First-principles data

Compound	Symmetry	System	Method	Remark	Result
β-gallia	C2/m	nearest-neighbor Mg_{Ga}–N_{O} pair, charge +3, spin 1/2, on the O site with 3 Ga at a mean 1.91 Å and the Ga site with 6 O at a mean 2.00 Å, about C1 symmetry, nucleus: Ga with 6 O at 1.89 to 2.25 Å, 3.01 Å from the atom with the most spin	HSE	-	CQ(⁶⁹Ga) 23.2 MHz; quadrupolar asymmetry parameter ηQ 0.34; local spin population from Voronoi analysis 0.001 electrons
wurtzite gallium mononitride	P63mc	nearest-neighbor As_{N}–Li_{Ga} pair, charge +1, spin 1/2, about C1 symmetry, nucleus: Ga with 4 N at 1.91 to 2.26 Å and 1 Li at 2.51 Å, 4.02 Å from the atom with the most spin	HSE	a lower, rearranged state exists	CQ(⁶⁹Ga) 55.4 MHz; quadrupolar asymmetry parameter ηQ 0.15; local spin population from Voronoi analysis 0.004 electrons; Ns↑ − Ns↓ in the atom's PAW sphere 0.001 electrons; spin-up minus spin-down p occupation in the atom's PAW sphere 0.003 electrons